Simulation summary

[HSE06] Ba₃Ge₄ (Immm), (100) surface, 10.6 Å thick film (remark: doubtful: it includes the strain energy of another functional's geometry): surface energy σ = 0.38 J/m²
[r²SCAN] LuScO₂ (R3̄m), (112̄0) surface, 5.2 Å thick film: surface energy σ = 1.32 J/m²
[r²SCAN] HfFePtAl (F4̄3m), neutral Hf vacancy (V_Hf), 32-atom supercell, referenced to the pure elements: energy of formation = 1.98 eV
[r²SCAN] Mo₃Cr (P4/mmm), (110) surface, 8.7 Å thick film: surface energy σ = 3.02 J/m²
[GGA-PBEsol] VCr₄Al, (101)-cut slab, slab thickness of about 8 Å: electron work function = 4.07 eV
[GGA-PBEsol] La₃IrPt₂ (C2/m), (100) surface, 20.6 Å thick film: electron work function = 3.25 eV
[r2SCAN+rVV10] Zr₄Co₇Ge₆ (Im3̄m), neutral Co antisite on the Zr site (Co_Zr), 34 atoms per supercell: N(E) within ~0.4 eV of E_F = 0.506 states/eV per atom, near-E_F spin polarization = 9.25 %, net magnetic moment of the simulation cell (spin only) = 13 Bohr magnetons, highest spin moment of any atom = 1.809 Bohr magnetons
[BEEF-vdW] Sr₂RuGa₃ (P6₃/mmc) (remark: doubtful: it includes the strain energy of another functional's geometry): E_form = -0.36 eV/atom